DFT results

compound, space group, case, theory, result
Mo₃ReS₇Se, "P3m1, no. 156", under biaxial strain of +2% in the (0001) plane, PBE+D3(BJ), magnetic moment per atom 0.0 μ_B/atom
Mg2Cl3Br, P3m1, -, PBE+D3(BJ), lowest Γ-point phonon frequency excluding acoustic modes (imaginary reported as negative) 25.99 cm⁻¹; mean high-frequency relative permittivity 3.030
Zr₂CN, "R3̄m, no. 166", under biaxial strain of -0.5% in the (0001) plane, PBEsol, mean atomic volume 12 Å³/atom
Bi, P4/nmm, -, revPBE, DOS near EF (about ±0.2 eV) 0.604 states/eV per atom; ⟨vF⟩ 12.91 10⁵ m/s